Crystal  Case  Theory  Remark  Result
a-InZnO (In:Zn = 1:1)  In atom (bonded to 6 O; 3.90 Å from the defect) at interstitial H (charge +1; as a hydroxyl; nearest metals Zn at 2.4 Å, Zn at 2.6 Å, In at 2.6 Å, In at 2.8 Å and In at 3.0 Å)  HSE06 on r2SCAN geometries  such values missed their lab check, which had only other elements; a learned potential made the glass  quadrupole coupling C_Q of ¹¹⁵In 125 MHz
low-density amorphous structure of InGaZnO₄ at 5.53 grams per cubic centimetre  In atom (bonded to 5 O; 3.73 Å from the defect) at interstitial H (charge -1; as H on metal; nearest metals Zn at 1.6 Å, In at 2.0 Å, Zn at 3.2 Å, Zn at 3.3 Å and In at 3.7 Å)  HSE06 on r2SCAN geometries  such values missed their lab check, which had only other elements; a learned potential made the glass; usually not the lowest form at this charge  quadrupole coupling C_Q of ¹¹⁵In 176 MHz
amorphous In₂O₃  In atom (bonded to 6 O; 3.82 Å from the defect) at an O vacancy holding one H (charge +1; as H on metal; the missing O was bonded to 3 In; nearest metals In at 2.1 Å, In at 2.3 Å, In at 3.1 Å, In at 3.7 Å and In at 3.9 Å)  r²SCAN  such values missed their lab check, which had only other elements; a learned potential made the glass; includes a lasting rearrangement of the glass  quadrupole coupling C_Q of ¹¹⁵In -165 MHz; field-gradient asymmetry η 0.71
non-crystalline In–Ga–Zn oxide with [In]:[Ga]:[Zn] = 2:2:1  In atom (bonded to 5 O; 3.82 Å from the defect) at interstitial H (charge -1; as H on metal; nearest metals Ga at 1.6 Å, Ga at 2.4 Å, Zn at 2.5 Å, Zn at 3.0 Å and In at 3.5 Å)  LAK on r2SCAN geometries  such values missed their lab check, which had only other elements; a learned potential made the glass; usually not the lowest form at this charge; includes a lasting rearrangement of the glass  quadrupole coupling C_Q of ¹¹⁵In -196 MHz
non-crystalline In–Ga–Zn oxide with [In]:[Ga]:[Zn] = 4:1:1  In atom (bonded to 6 O at 2.06 to 2.39 Å), defect-free quenched configuration #2  r²SCAN  such values missed their lab check, which had only other elements; a learned potential made the glass  quadrupole coupling C_Q of ¹¹⁵In -170 MHz; field-gradient asymmetry η 0.26
non-crystalline In–Ga–Zn oxide with [In]:[Ga]:[Zn] = 2:1:1  In atom (bonded to 6 O; 3.56 Å from the defect) at an O vacancy holding one H (charge -1; as H on metal; the missing O was bonded to 3 In and 1 Zn; nearest metals Zn at 1.8 Å, In at 2.2 Å, In at 2.7 Å, In at 2.8 Å and In at 3.4 Å)  HSE06 on r2SCAN geometries  such values missed their lab check, which had only other elements; a learned potential made the glass; it may ionize in a larger cell; metals trap two of the electrons, and in HSE06 such forms are almost never as stable as charge +1  quadrupole coupling C_Q of ¹¹⁵In -199 MHz
a-InZnO (In:Zn = 2:1)  In atom (bonded to 6 O at 2.12 to 2.41 Å), defect-free quenched configuration #1  r²SCAN  such values missed their lab check, which had only other elements; a learned potential made the glass  quadrupole coupling C_Q of ¹¹⁵In -193 MHz; field-gradient asymmetry η 0.29
non-crystalline In–Ga–Zn oxide with [In]:[Ga]:[Zn] = 4:2:3  In atom (bonded to 5 O; 3.95 Å from the defect) at an O vacancy (charge +2; the missing O was bonded to 1 In, 1 Ga and 1 Zn; nearest metals Zn at 2.2 Å, In at 2.2 Å, Ga at 2.3 Å, Zn at 3.3 Å and In at 3.4 Å)  r²SCAN  such values missed their lab check, which had only other elements; a learned potential made the glass  quadrupole coupling C_Q of ¹¹⁵In -198 MHz; field-gradient asymmetry η 0.55
non-crystalline In–Ga–Zn oxide with [In]:[Ga]:[Zn] = 1:2:1  In atom (bonded to 5 O at 2.09 to 2.30 Å), defect-free quenched configuration #1  HSE06 on r2SCAN geometries  such values missed their lab check, which had only other elements; a learned potential made the glass  quadrupole coupling C_Q of ¹¹⁵In -229 MHz
amorphous In-Ga-Zn oxide (In:Ga:Zn = 3:1:1)  In atom (bonded to 5 O; 3.84 Å from the defect) at an O vacancy holding one H (charge +1; as H on metal; the missing O was bonded to 2 In and 2 Zn; nearest metals Zn at 2.0 Å, In at 2.1 Å, In at 2.4 Å, Zn at 2.6 Å and Zn at 3.1 Å)  r²SCAN  such values missed their lab check, which had only other elements; a learned potential made the glass  quadrupole coupling C_Q of ¹¹⁵In 259 MHz; field-gradient asymmetry η 0.68
non-crystalline In–Ga–Zn oxide with [In]:[Ga]:[Zn] = 2:1:2  In atom (bonded to 5 O; to 6 O without the defect; 2.69 Å from the defect) at an O vacancy (charge +2; the missing O was bonded to 1 In and 2 Ga; nearest metals Ga at 2.6 Å, In at 2.7 Å, Ga at 2.8 Å, Zn at 3.3 Å and Ga at 3.3 Å)  HSE06 on r2SCAN geometries  such values missed their lab check, which had only other elements; a learned potential made the glass; the sign means little, as η is near 1  quadrupole coupling C_Q of ¹¹⁵In 308 MHz
non-crystalline In–Ga–Zn oxide with [In]:[Ga]:[Zn] = 5:1:6  In atom (bonded to 6 O at 2.07 to 2.30 Å), defect-free quenched configuration #1  HSE06 on r2SCAN geometries  such values missed their lab check, which had only other elements; a learned potential made the glass  quadrupole coupling C_Q of ¹¹⁵In 206 MHz
non-crystalline In–Ga–Zn oxide with [In]:[Ga]:[Zn] = 5:1:3  In atom (bonded to 6 O at 2.12 to 2.51 Å), defect-free quenched configuration #2  r2SCAN with semicore states  such values missed their lab check, which had only other elements; a learned potential made the glass  quadrupole coupling C_Q of ¹¹⁵In -119 MHz
non-crystalline In–Ga–Zn oxide with [In]:[Ga]:[Zn] = 1:1:2  In atom (with a share of the trapped electrons; neighbours O at 2.13, 2.16, 2.22 and 2.28 Å; nearest metal In at 2.94 Å; 2.8 Å from the defect) at interstitial H (charge -1; as a hydroxyl; nearest metals Zn at 2.3 Å, In at 2.5 Å, In at 2.8 Å, Zn at 2.8 Å and Ga at 3.1 Å)  HSE06 on r2SCAN geometries  such values missed their lab check, which had only other elements; a learned potential made the glass; it may ionize in a larger cell; metals trap two of the electrons, and in HSE06 such forms are almost never as stable as charge +1; includes a lasting rearrangement of the glass  quadrupole coupling C_Q of ¹¹⁵In 179 MHz; field-gradient asymmetry η 0.28
non-crystalline In–Ga–Zn oxide with [In]:[Ga]:[Zn] = 3:1:2  In atom (bonded to 6 O at 2.05 to 2.35 Å), defect-free quenched configuration #6  HSE06 on r2SCAN geometries  such values missed their lab check, which had only other elements; a learned potential made the glass  quadrupole coupling C_Q of ¹¹⁵In -307 MHz
non-crystalline In–Ga–Zn oxide with [In]:[Ga]:[Zn] = 10:1:1  In atom (bonded to 6 O; 3.92 Å from the defect) at interstitial H (charge -1; as H on metal; nearest metals In at 1.8 Å, In at 2.1 Å, Ga at 2.9 Å, In at 3.6 Å and In at 3.7 Å)  r²SCAN  such values missed their lab check, which had only other elements; a learned potential made the glass; usually not the lowest form at this charge  quadrupole coupling C_Q of ¹¹⁵In 175 MHz; field-gradient asymmetry η 0.56